DFT results

At the LC-ωPBE-D3(BJ)/SMD//B3LYP-D4 level, In-P bond breaking by OH⁻(aq) in InP modeled as an In(OH)2(H2O)-PH2 cluster (hydrolytic pathway, 1 M etchant, 3 added explicit waters) (remark: this method missed its lab check; includes the metal's uptake of water; the metal may hold too few waters) shows a complexation free energy at 25 °C (reactant complex minus separated reactants) of -33.0 kJ mol⁻¹, a Gibbs free energy of the first transition state (In-O bond formation and In-P bond cleavage) relative to the separated reactants at 25 °C of 82.8 kJ mol⁻¹, a Gibbs energy of the intermediate relative to the separated reactants (with the bond broken and no new group other than water on the metal, 25 °C) of 63.3 kJ/mol, a Gibbs free energy of the second transition state (H transfer) relative to the separated reactants at 25 °C of 63.7 kJ mol⁻¹ and a Gibbs energy ΔG of the post-reactive complex relative to the reactants at infinite separation (25 °C) of -6.0 kJ mol⁻¹. At the LC-ωPBE-D3(BJ)/SMD//B3LYP-D4 level, the rupture of the Si–N linkage of SiF3–NHSiH3 (a molecular model of silicon nitride) on reaction with the F⁻ ion in water (1 further explicit water, etchant at 1 mol/L, associative path) (remark: this method missed its lab check; with so few waters the separated reactants lie too high, so the etchant seems too reactive) shows a complexation free energy at 25 °C (reactant complex minus separated reactants) of 4.8 kJ mol⁻¹, a first transition-state free energy referenced to the reactants at infinite separation (silicon–fluorine bond formation, 25 °C) of 12.2 kJ mol⁻¹, a Gibbs energy change from the separated reactants to the first intermediate (adduct) at 25 °C of -69.3 kJ mol⁻¹, a ΔG‡ of TS2 (Si–O bond making with H transfer, 25 °C) measured from the separated reactants of -2.1 kJ mol⁻¹, a free energy of intermediate 2 (an adduct) with respect to the isolated reactants at 25 °C of -81.8 kJ mol⁻¹ and a Gibbs free energy change from the isolated reactants to transition state 3 (silicon–nitrogen bond scission) at 25 °C of -61.6 kJ mol⁻¹. According to LC-ωPBE-D3(BJ)/SMD//B3LYP-D4, Si–O bond cleavage in Si(OH)3-OPO(OH)2 (a cluster model of phosphosilicate glass) by OH⁻ in aqueous solution (with 3 extra explicit water molecules and 1 M etchant, via an associative route) (remark: this method missed its lab check) has a complexation free energy at 25 °C (reactant complex minus separated reactants) of -89.9 kJ mol⁻¹, a ΔG at 25 °C from the separated reactants to the first transition state (Si–O bond formation with hydrogen transfer) of -44.7 kJ mol⁻¹, a Gibbs free energy of the intermediate (adduct) relative to the separated reactants at 25 °C of -50.8 kJ mol⁻¹, a ΔG(isolated reactants → transition state 2) for cleavage of the Si–O bond at 25 °C of -46.2 kJ mol⁻¹ and a Gibbs energy ΔG of the post-reactive complex relative to the reactants at infinite separation (25 °C) of -81.3 kJ mol⁻¹. At the ωB97M-V/SMD//B3LYP-D4 level, aq. HO2⁻ oxidation of SiH2F-SiH3 (Si-Si bond, Si cluster model) (microsolvated by 3 additional H2O, c(etchant) = 1 mol/L, oxidation in multiple steps) (remark: this method missed its lab check) shows a complexation free energy at 25 °C (reactant complex minus separated reactants) of 22.1 kJ mol⁻¹, a Gibbs energy change from the separated reactants to the first intermediate (adduct) at 25 °C of 8.6 kJ mol⁻¹, a Gibbs energy of the second transition state relative to the separated reactants (Si-O forms and Si-O breaks, 25 °C) of 16.0 kJ/mol, a free energy of intermediate 2 (an adduct) with respect to the isolated reactants at 25 °C of -34.9 kJ mol⁻¹, a Gibbs energy of the third transition state relative to the separated reactants (Si-O forms, Si-Si breaks and O-O breaks, 25 °C) of -1.1 kJ/mol and a Gibbs energy ΔG of the post-reactive complex relative to the reactants at infinite separation (25 °C) of -562.6 kJ mol⁻¹. According to DLPNO-CCSD(T)/CBS//B3LYP-D4 plus ωB97M-V/SMD solvation, the aqueous cleavage of the Si-Si bond of SiH2(OH)-SiH2PH2 (a cluster model of phosphorus-doped silicon) by HF2⁻ (with 3 extra explicit water molecules and 1 M etchant, via an associative route) (remark: this method missed its lab check) has a complexation free energy at 25 °C (reactant complex minus separated reactants) of 22.1 kJ mol⁻¹, a Gibbs free energy of the first transition state (Si-F bond formation and 2 H transfers) relative to the separated reactants at 25 °C of 70.5 kJ mol⁻¹, a Gibbs energy change from the separated reactants to the first intermediate (adduct) at 25 °C of 40.7 kJ mol⁻¹, a Gibbs energy ΔG of the second TS (silicon–silicon bond cleavage and hydrogen transfer) relative to the separate reactants at 25 °C of 76.0 kJ mol⁻¹, a ΔG(IM2) relative to isolated reactants (bond cleaved, new group on central atom, T = 25 °C) of 55.2 kJ mol⁻¹ and a Gibbs energy ΔG of the post-reactive complex relative to the reactants at infinite separation (25 °C) of -102.6 kJ mol⁻¹. According to PBE0-D3(BJ)/SMD//B3LYP-D4, the cleavage of the Si–O bond by aqueous F⁻ in the Si(OH)3-OSi(OH)3 cluster model of SiO2 (with 4 extra explicit water molecules and 1 M etchant, via an associative route) (remark: this method missed its lab check) has a complexation free energy at 25 °C (reactant complex minus separated reactants) of -18.9 kJ mol⁻¹, a first transition-state free energy referenced to the reactants at infinite separation (silicon–fluorine bond formation, 25 °C) of 21.8 kJ mol⁻¹, a Gibbs free energy of the intermediate (adduct) relative to the separated reactants at 25 °C of 3.8 kJ mol⁻¹, a ΔG(isolated reactants → transition state 2) for cleavage of the Si–O bond at 25 °C of 44.3 kJ mol⁻¹ and a Gibbs energy ΔG of the post-reactive complex relative to the reactants at infinite separation (25 °C) of 8.8 kJ mol⁻¹. At the LC-ωPBE-D3(BJ)/SMD//B3LYP-D4 level, the aqueous oxidation of the Si-Si bond of Si(OSiH3)3-SiH3 (a cluster model of silicon under its native oxide) by peracetic acid (3 further explicit waters, etchant at 1 mol/L, multistep oxidation) (remark: this method missed its lab check) shows a complexation free energy at 25 °C (reactant complex minus separated reactants) of 24.3 kJ mol⁻¹, a Gibbs free energy of the intermediate (adduct) relative to the separated reactants at 25 °C of 75.5 kJ mol⁻¹, a G(TS2) − G(separated reactants) at 25 °C (TS2: Si–O formation, Si–Si and O–O cleavage, 2 H transfers) of 100.3 kJ mol⁻¹ and a Gibbs energy ΔG of the post-reactive complex relative to the reactants at infinite separation (25 °C) of -513.3 kJ mol⁻¹. At the LC-ωPBE-D3(BJ)/SMD//B3LYP-D4 level, the breaking of the Nb-O bond in a cluster model of Nb2O5, NbO(OH)2-ONbO(OH)2, by HF with H3O⁺ participation in the aqueous phase (pathway with the new ligand coordinating to the metal first, 3 additional explicit waters, preformed etchant complex at 1 mol/L) (remark: this method missed its lab check; includes the metal's uptake of water; the metal may hold too few waters; forms with a further bridge, which can be much lower, were left out) shows a complexation free energy at 25 °C (reactant complex minus separated reactants) of -32.6 kJ mol⁻¹, a ΔG at 25 °C from the separated reactants to the first transition state (Nb–F bond formation with hydrogen transfer) of -7.8 kJ mol⁻¹, an intermediate free energy referenced to the free reactants (bond not yet broken, entering group other than water bonded to the metal, 25 °C) of -67.9 kJ mol⁻¹, a ΔG(isolated reactants → transition state 2) for cleavage of the Nb–O bond at 25 °C of -36.2 kJ mol⁻¹ and a Gibbs energy ΔG of the post-reactive complex relative to the reactants at infinite separation (25 °C) of -54.6 kJ mol⁻¹. At the r²SCAN-D4/SMD//B3LYP-D4 level, aqueous-phase B–O bond scission by HF2⁻ in the borosilicate glass model cluster [B(OH)3-OSiH3]⁻ (3 extra explicit H2O, [etchant] = 1 M, dissociative mechanism) (remark: this method missed its lab check; continuum solvation is poor at so high a charge) shows a complexation free energy at 25 °C (reactant complex minus separated reactants) of 7.6 kJ mol⁻¹, a Gibbs energy of the first transition state relative to the separated reactants (B-O breaks and H transfer, 25 °C) of 29.5 kJ/mol, a free-energy change at 25 °C from the separated reactants to the intermediate with the bond broken and the site left vacant of -12.6 kJ mol⁻¹, a Gibbs free energy of TS2 (B–F bond formation) relative to the separated reactants at 25 °C of 22.2 kJ mol⁻¹ and a Gibbs energy ΔG of the post-reactive complex relative to the reactants at infinite separation (25 °C) of -4.3 kJ mol⁻¹. At the r²SCAN-D4/SMD//B3LYP-D4 level, the aqueous oxidation of the Ge-Si bond of Ge(SiH3)3-SiH3 (a cluster model of SiGe) by HO2⁻ (3 further explicit waters, etchant at 1 mol/L, multistep oxidation) (remark: this method missed its lab check) shows a complexation free energy at 25 °C (reactant complex minus separated reactants) of 24.7 kJ mol⁻¹, a free energy of INT1 (bond still intact) relative to isolated reactants at 25 °C of 3.8 kJ mol⁻¹, a free-energy change at 25 °C from the separated reactants to the second intermediate (in which the bond is broken and the site left vacant) of 2.5 kJ mol⁻¹, a Gibbs energy of the third transition state relative to the separated reactants (Ge-O forms and O-O breaks, 25 °C) of 7.3 kJ/mol and a Gibbs energy ΔG of the post-reactive complex relative to the reactants at infinite separation (25 °C) of -391.3 kJ mol⁻¹. According to ωB97M-V/C-PCM//B3LYP-D4, the aqueous cleavage of the Si-N bond of Si(OH)3-N(SiH3)2 (a cluster model of silicon nitride) by OH⁻ (3 further explicit waters, etchant at 1 mol/L, associative path) (remark: this method missed its lab check) has a complexation free energy at 25 °C (reactant complex minus separated reactants) of -22.5 kJ mol⁻¹, a ΔG at 25 °C from the separated reactants to the first transition state (Si–O bond formation with hydrogen transfer) of 43.4 kJ mol⁻¹, a Gibbs free energy of the intermediate (adduct) relative to the separated reactants at 25 °C of 8.9 kJ mol⁻¹, a free energy of the second transition state (Si–N bond breaking and hydrogen transfer) with respect to the isolated reactants at 25 °C of 40.1 kJ mol⁻¹ and a Gibbs energy ΔG of the post-reactive complex relative to the reactants at infinite separation (25 °C) of -35.8 kJ mol⁻¹. At the LC-ωPBE-D3(BJ)/SMD//B3LYP-D4 level, the hydrolysis of the Si–O bond of Si(CH3)(OH)2-OSi(OH)3 (a low-k organosilicate cluster model) in aqueous solution (neat H₂O, associative path, 3 added explicit H₂O) (remark: this method missed its lab check) shows a complexation free energy at 25 °C (reactant complex minus separated reactants) of 5.2 kJ mol⁻¹, a Gibbs free energy of the intermediate (adduct) relative to the separated reactants at 25 °C of 100.5 kJ mol⁻¹ and a Gibbs energy ΔG of the post-reactive complex relative to the reactants at infinite separation (25 °C) of 24.7 kJ mol⁻¹. According to ωB97M-V/SMD//B3LYP-D4, aqueous Si–O bond cleavage by H2O, assisted by HF, in the low-k organosilicate model cluster Si(CH3)3-OSiH3 (3 additional explicit water molecules, 1 M etchant, direct pathway without adduct formation) (remark: this method missed its lab check) has a complexation free energy at 25 °C (reactant complex minus separated reactants) of 26.7 kJ mol⁻¹, a relative free energy of the TS (Si-O formation, Si-O cleavage and 5 H transfers, separated reactants = 0, 25 °C) of 108.2 kJ mol⁻¹ and a Gibbs energy ΔG of the post-reactive complex relative to the reactants at infinite separation (25 °C) of 42.1 kJ mol⁻¹. At the ωB97M-V/C-PCM//B3LYP-D4 level, Si-H bond cleavage in Si(GeH3)F2-H (SiGe cluster model) by aqueous OH⁻ (with 3 extra explicit water molecules and 1 M etchant, via an associative route) (remark: this method missed its lab check) shows a complexation free energy at 25 °C (reactant complex minus separated reactants) of 41.6 kJ mol⁻¹, a Gibbs energy change from the separated reactants to the first intermediate (adduct) at 25 °C of -64.4 kJ mol⁻¹, a ΔG(isolated reactants → transition state 2) for cleavage of the Si–H bond at 25 °C of 7.4 kJ mol⁻¹, a ΔG(IM2) relative to isolated reactants (bond cleaved, new group on central atom, T = 25 °C) of 4.2 kJ mol⁻¹ and a Gibbs energy ΔG of the post-reactive complex relative to the reactants at infinite separation (25 °C) of -158.0 kJ mol⁻¹. According to ωB97M-V/C-PCM//B3LYP-D4, the cleavage of the Si–N bond by aqueous F⁻ in the Si(CH3)(NH2)2-NHSiH3 cluster model of SiCN (with 3 extra explicit water molecules and 1 M etchant, via an associative route) (remark: this method missed its lab check) has a complexation free energy at 25 °C (reactant complex minus separated reactants) of 33.9 kJ mol⁻¹, a first transition-state free energy referenced to the reactants at infinite separation (silicon–fluorine bond formation, 25 °C) of 74.5 kJ mol⁻¹, a Gibbs energy change from the separated reactants to the first intermediate (adduct) at 25 °C of 56.2 kJ mol⁻¹, a Gibbs free energy of the second transition state (H transfer) relative to the separated reactants at 25 °C of 96.0 kJ mol⁻¹, a free energy of intermediate 2 (an adduct) with respect to the isolated reactants at 25 °C of 82.3 kJ mol⁻¹ and a Gibbs energy ΔG of the post-reactive complex relative to the reactants at infinite separation (25 °C) of 63.5 kJ mol⁻¹. At the ωB97M-V/SMD//B3LYP-D4 level, the aqueous cleavage of the Si-F bond of Si(SiH3)3-F (a cluster model of silicon after a halogen's etch) by water (helped by F⁻) (3 further explicit waters, etchant at 1 mol/L, associative path) (remark: this method missed its lab check) shows a complexation free energy at 25 °C (reactant complex minus separated reactants) of 22.5 kJ mol⁻¹, a Gibbs free energy of the first transition state (Si-O bond formation and 2 H transfers) relative to the separated reactants at 25 °C of 50.2 kJ mol⁻¹, a Gibbs free energy of the intermediate (adduct) relative to the separated reactants at 25 °C of 40.7 kJ mol⁻¹, a ΔG(isolated reactants → transition state 2) for cleavage of the Si–F bond at 25 °C of 53.2 kJ mol⁻¹ and a Gibbs energy ΔG of the post-reactive complex relative to the reactants at infinite separation (25 °C) of 20.5 kJ mol⁻¹. At the LC-ωPBE-D3(BJ)/SMD//B3LYP-D4 level, the H3PO4-assisted B-O hydrolysis step in aqueous etching of B2O3 (modeled by the B(OH)2-OB(OH)2 cluster) (with 3 extra explicit water molecules and 1 M etchant, via an associative route) (remark: this method missed its lab check) shows a complexation free energy at 25 °C (reactant complex minus separated reactants) of 19.3 kJ mol⁻¹, a first transition-state free energy referenced to the reactants at infinite separation (boron–oxygen bond formation, 25 °C) of 45.6 kJ mol⁻¹, a Gibbs free energy of the intermediate (adduct) relative to the separated reactants at 25 °C of 31.5 kJ mol⁻¹, a ΔG(TS2, B–O cleavage + 2 H transfers) vs. separated reactants at 25 °C of 36.9 kJ mol⁻¹ and a Gibbs energy ΔG of the post-reactive complex relative to the reactants at infinite separation (25 °C) of 11.1 kJ mol⁻¹. According to ωB97M-V/C-PCM//B3LYP-D4, Si-O bond breaking by HF2⁻(aq) in SiO2 modeled as a Si(OH)3-OSi(OH)3 cluster (with 6 extra explicit water molecules and 1 M etchant, via an associative route) (remark: this method missed its lab check) has a complexation free energy at 25 °C (reactant complex minus separated reactants) of -0.1 kJ mol⁻¹, a first transition-state free energy referenced to the reactants at infinite separation (silicon–fluorine bond formation, 25 °C) of 42.4 kJ mol⁻¹, a Gibbs free energy of the intermediate (adduct) relative to the separated reactants at 25 °C of 19.1 kJ mol⁻¹, a free energy of the second transition state (Si–O bond breaking and hydrogen transfer) with respect to the isolated reactants at 25 °C of 42.1 kJ mol⁻¹ and a Gibbs energy ΔG of the post-reactive complex relative to the reactants at infinite separation (25 °C) of 2.6 kJ mol⁻¹. At the LC-ωPBE-D3(BJ)/SMD//B3LYP-D4 level, the NH3-assisted Ga-As hydrolysis step in aqueous etching of GaAs (modeled by the Ga(OH)2(H2O)-AsH2 cluster) (hydrolytic pathway, 1 M etchant, 3 added explicit waters) (remark: this method missed its lab check; includes the metal's uptake of water; the metal may hold too few waters) shows a complexation free energy at 25 °C (reactant complex minus separated reactants) of -19.5 kJ mol⁻¹, a ΔG‡ of the first step (H transfer) measured from the separated reactants at 25 °C of 50.1 kJ mol⁻¹ and a Gibbs energy ΔG of the post-reactive complex relative to the reactants at infinite separation (25 °C) of -19.1 kJ mol⁻¹. At the PBE0-D3(BJ)/SMD//B3LYP-D4 level, the aqueous cleavage of the Si-C bond of Si(OH)3-CH=CH2 (a cluster model of a low-k film, as made or after a plasma) by acid hydrolysis with H3O⁺ (3 further explicit waters, etchant at 1 mol/L, direct path with no adduct) (remark: this method missed its lab check; probably too high, as the hydronium must stay beside the bond) shows a complexation free energy at 25 °C (reactant complex minus separated reactants) of 20.6 kJ mol⁻¹, a ΔG‡ of the first step (H transfer) measured from the separated reactants at 25 °C of 127.1 kJ mol⁻¹, a free energy of the intermediate before bond cleavage with respect to the isolated reactants at 25 °C of 86.6 kJ mol⁻¹, a Gibbs energy of the second transition state relative to the separated reactants (Si-O forms and Si-C breaks, 25 °C) of 97.5 kJ/mol and a Gibbs energy ΔG of the post-reactive complex relative to the reactants at infinite separation (25 °C) of -53.8 kJ mol⁻¹. According to DLPNO-CCSD(T)/CBS//B3LYP-D4 plus ωB97M-V/SMD solvation, Si–C bond cleavage in the low-k organosilicate cluster model SiF3–CH3 by two HF molecules in aqueous solution (3 more waters included explicitly, 1 mol dm⁻³ etchant with its components already associated, proceeds associatively) (remark: this method missed its lab check) has a complexation free energy at 25 °C (reactant complex minus separated reactants) of 31.8 kJ mol⁻¹, a ΔG at 25 °C from the separated reactants to the first transition state (Si–F bond formation with hydrogen transfer) of 55.0 kJ mol⁻¹, a Gibbs free energy of the intermediate (adduct) relative to the separated reactants at 25 °C of 44.3 kJ mol⁻¹, a Gibbs energy of the second transition state relative to the separated reactants (Si-F forms, Si-C breaks and H transfer, 25 °C) of 151.9 kJ/mol and a Gibbs energy ΔG of the post-reactive complex relative to the reactants at infinite separation (25 °C) of -88.8 kJ mol⁻¹. At the LC-ωPBE-D3(BJ)/SMD//B3LYP-D4 level, the aqueous cleavage of the Si-O bond of Si(OH)3-OAs(OH)2 (a cluster model of arsenic-doped oxide) by F⁻ (with 3 extra explicit water molecules and 1 M etchant, via an associative route) (remark: this method missed its lab check) shows a complexation free energy at 25 °C (reactant complex minus separated reactants) of 13.1 kJ mol⁻¹, a first transition-state free energy referenced to the reactants at infinite separation (silicon–fluorine bond formation, 25 °C) of 49.2 kJ mol⁻¹, a Gibbs free energy of the intermediate (adduct) relative to the separated reactants at 25 °C of 30.7 kJ mol⁻¹, a ΔG(isolated reactants → transition state 2) for cleavage of the Si–O bond at 25 °C of 49.4 kJ mol⁻¹ and a Gibbs energy ΔG of the post-reactive complex relative to the reactants at infinite separation (25 °C) of 35.1 kJ mol⁻¹. At the PBE0-D3(BJ)/SMD//B3LYP-D4 level, the aqueous cleavage of the Si-Si bond of SiH-Si across the dimer of a nine-atom cage cut from Si(100) and capped with H (a cluster model of silicon) by F⁻ (3 further explicit waters, etchant at 1 mol/L, associative path) (remark: this method missed its lab check) shows a complexation free energy at 25 °C (reactant complex minus separated reactants) of 31.9 kJ mol⁻¹, a first transition-state free energy referenced to the reactants at infinite separation (silicon–fluorine bond formation, 25 °C) of 76.1 kJ mol⁻¹, a Gibbs energy change from the separated reactants to the first intermediate (adduct) at 25 °C of 56.3 kJ mol⁻¹, a ΔG(IM2) relative to isolated reactants (bond cleaved, new group on central atom, T = 25 °C) of 68.1 kJ mol⁻¹, a Gibbs free energy change ΔG from the free reactants to the 3rd intermediate (bond broken, central atom bearing a new group) at 25 °C of 83.2 kJ mol⁻¹ and a free energy of the H-transfer transition state TS4 relative to the isolated reactants at 25 °C of 92.4 kJ mol⁻¹. According to ωB97M-V/C-PCM//B3LYP-D4, aqueous Si–Si bond cleavage in SiH2(SiH3)-SiH3 (a cluster model of silicon) by H2O with the assistance of H3PO4 (3 additional explicit water molecules, 1 M etchant, direct pathway without adduct formation) (remark: this method missed its lab check) has a complexation free energy at 25 °C (reactant complex minus separated reactants) of 34.3 kJ mol⁻¹, a ΔG‡ relative to separated reactants (Si-O forming, Si-Si breaking, 3 H transfers, 25 °C) of 151.4 kJ mol⁻¹ and a Gibbs energy ΔG of the post-reactive complex relative to the reactants at infinite separation (25 °C) of -25.9 kJ mol⁻¹.